In the lab, unstrained MgO (Fm-3m) shows a band gap of 7.7 eV (approximate). We ran HSE06@PBE on magnesium oxide (MgO) [Fm-3m, #225] (+1% strain applied along the [111] axis) and found that its computed Eg^dir is 6.412 eV.

When the W-Nb-Mo compound WNbMo2 [C2/m, #12] (cell parameters taken from TaNbMo2) is calculated with revTPSS, the average DOS within approximately ±0.2 eV of the Fermi level is 0.440 states/eV per atom and the Fermi velocity averaged over the Fermi surface is 7.333 10⁵ m/s.